Computed values

Crystal  Symmetry  Case  Theory  Result
Ag5MgSr  I-4m2, #119  -1.5% uniaxial strain along [001]  optB88-vdW  electronic DOS in a window of about ±0.2 eV centered on the Fermi energy 0.374 states/eV per atom
PtTe  R-3m, #166  -1.6% biaxial strain in the (0001) plane  LDA  electronic DOS in a window of about ±0.2 eV centered on the Fermi energy 0.462 states/eV per atom; mean magnitude of the group velocity on the Fermi surface 7.961 10⁵ m/s